HSE06 ΔSCF on r²SCAN+rVV10 geometries run on amorphous SiO2 with 4.1 OH groups/nm², C atom (in C3H9HfNO; bonded to 2 H, N and C) of the adsorbed product of the step (O)2Hf(NEtMe)2* + H2O → (O)2Hf(NEtMe)(OH)* + HNEtMe (earlier: Hf(NEtMe)4 binds at O-H and loses NEtMe as HNEtMe, then the grafted group loses NEtMe as HNEtMe to another O-H), coverage 0.69 per nm² (remark: not checked against measurements; one small patch, and a learned potential made the glass; the surface is metastable, as it has a lower form; the product may have lower forms) finished: C 1s BE shift from C with 2 H, N and C as bonded neighbors in TEMAH vapor = 0.07 eV
PBEsol ΔSCF on r²SCAN+rVV10 geometries run on bare Rh(111) slab, C atom (bonded to H and 2 C, and to 2 Rh of the surface) of intact adsorbed Ru(EtCp)2, coverage 1.01 per nm² (remark: not checked against measurements; partly dissociated, with a bond stretched by over 18%) finished: C 1s BE shift from Ru(EtCp)2 vapor (reference atom: C bonded to H, 2 C and Ru, with heavy neighbors at 1.43, 1.43 and 2.18 Å), with the work function of the surface before adsorption added = -0.15 eV
r²SCAN ΔSCF on r²SCAN+rVV10 geometries run on Mo(110)-(2×1)-O (θ = 1/2, 3-fold hollow sites), C atom (bonded to 2 H, N and C) of intact adsorbed BuNH2, coverage 0.89 per nm² (remark: not checked against measurements) finished: core-level C 1s binding-energy shift (relative to C bonded to 2 H, N and C in gaseous BuNH2, after adding the adsorbate-free surface's work function) = -0.28 eV, initial-state part of the C 1s shift (relative to C bonded to 2 H, N and C in gaseous BuNH2, after adding the adsorbate-free surface's work function) = 1.68 eV, final-state (screening) part of the C 1s shift (relative to C bonded to 2 H, N and C in gaseous BuNH2, after adding the adsorbate-free surface's work function) = -1.96 eV
r²SCAN ΔSCF on r²SCAN+rVV10 geometries run on bare Ru(0001) slab, C atom (in C4CrO4; bonded to O and Cr, and to Ru of the surface) of reacted Cr(CO)6 (split into C4CrO4 (on Ru) and 2 × CO (on Ru)), coverage 0.99 per nm² (remark: not checked against measurements; other products may be lower) finished: binding-energy shift ΔE_b of the C 1s photoemission peak after adding the work function of the surface without adsorbates, taking C attached to O and Cr in gas-phase Cr(CO)6 as zero = -3.47 eV, initial-state part of the C 1s shift (relative to C bonded to O and Cr in gaseous Cr(CO)6, after adding the adsorbate-free surface's work function) = -0.17 eV, final-state (screening) part of the C 1s shift (relative to C bonded to O and Cr in gaseous Cr(CO)6, after adding the adsorbate-free surface's work function) = -3.30 eV
r²SCAN ΔSCF on r²SCAN+rVV10 geometries run on amorphous HfO2 with 6.7 OH groups/nm², C atom (bonded to 3 H and N; one of 2 alike) of intact adsorbed 1,3-dimethylimidazol-2-ylidene, coverage 0.84 per nm² (remark: not checked against measurements; one small patch, and a learned potential made the glass) finished: core-level C 1s binding-energy shift (relative to C bonded to 3 H and N in gaseous IMe) = -0.78 eV, initial-state part of the C 1s shift (relative to C bonded to 3 H and N in gaseous IMe) = 0.44 eV, final-state (screening) part of the C 1s shift (relative to C bonded to 3 H and N in gaseous IMe) = -1.22 eV
r²SCAN ΔSCF on r²SCAN+rVV10 geometries run on (111) surface of iridium with 25% of its fcc hollows occupied by oxygen in a 2×2 superstructure, C atom (in C2H3O; bonded to O and C, and to O of the surface) of reacted acetic acid (split into C2H3O (on Ir and O) and OH (on Ir)), coverage 0.98 per nm² (remark: not checked against measurements; other products may be lower) finished: C 1s core-electron binding energy shift (ΔCEBE) from C attached to 2 O and another C in an isolated AcOH molecule, with the adsorbate-free slab's work function added = -2.49 eV, initial-state component of the C 1s binding-energy shift with respect to C bonded to 2 O and another C in the free AcOH molecule (vacuum-referenced by adding the adsorbate-free surface's work function) = 1.08 eV, screening contribution to the C 1s binding energy shift with respect to C bound to 2 O and C in gaseous AcOH (adsorbate-free surface work function added) = -3.57 eV
HSE06 ΔSCF on r²SCAN+rVV10 geometries run on bare α-Al2O3(0001), C atom (in CH3; bonded to 3 H, and to Al of the surface) of reacted SiMe3F (split into C2H6FSi (on Al and O) and CH3 (on Al)), coverage 0.73 per nm² (remark: not checked against measurements; other products may be lower) finished: core-level C 1s binding-energy shift (relative to C bonded to 3 H and Si in gaseous SiMe3F) = -1.92 eV
PBEsol ΔSCF on r²SCAN+rVV10 geometries run on bare RuAl(110) surface, C atom (in C8H12Pt; bonded to 3 H and C) of reacted Pt(MeCp)Me3 (split into C8H12Pt (on Al and Ru), CH3 (on Al and Ru) and H (on Ru)), coverage 1.00 per nm² (remark: not checked against measurements; other products may be lower) finished: core-level C 1s binding-energy shift (relative to C bonded to 3 H and C in gaseous Pt(MeCp)Me3, after adding the adsorbate-free surface's work function) = -1.51 eV
r²SCAN ΔSCF on r²SCAN+rVV10 geometries run on pristine (001) facet of C54-type TiSi2, C atom (bonded to H and 2 C; one of 2 alike) of intact adsorbed HfCp(NMe2)3, coverage 0.64 per nm² (remark: not checked against measurements; the thin slab distorts; the surface is metastable, as it has a lower form; partly dissociated, with a bond stretched by over 18%) finished: core-level C 1s binding-energy shift (relative to C bonded to H, 2 C and Hf in gaseous HfCp(NMe2)3, after adding the adsorbate-free surface's work function) = -1.89 eV, initial-state part of the C 1s shift (relative to C bonded to H, 2 C and Hf in gaseous HfCp(NMe2)3, after adding the adsorbate-free surface's work function) = 0.26 eV, final-state (screening) part of the C 1s shift (relative to C bonded to H, 2 C and Hf in gaseous HfCp(NMe2)3, after adding the adsorbate-free surface's work function) = -2.15 eV
r²SCAN ΔSCF on r²SCAN+rVV10 geometries run on bare a-InGaZnO4, C atom (in C2H6Ga; bonded to 3 H and Ga; C-Ga 1.97 Å) of reacted GaMe3 (split into C2H6Ga (on O) and CH3 (on Ga)), coverage 0.86 per nm² (remark: not checked against measurements; one small patch, and a learned potential made the glass; other products may be lower) finished: C 1s CLS (ref.: C bonded to 3 H and Ga in GaMe3 gas) = 0.33 eV, initial-state part of the C 1s shift (relative to C bonded to 3 H and Ga in gaseous GaMe3) = 1.60 eV, final-state (screening) part of the C 1s shift (relative to C bonded to 3 H and Ga in gaseous GaMe3) = -1.27 eV